First-principles data

Mg4Pt3Cd [P4/mmm]; PET-OMat-S (machine-learned potential); energy of formation -0.67 eV per atom
Mg4CdZnS6 [P2/m], at 8 GPa; r²SCAN; volume 16.5 Å³ per atom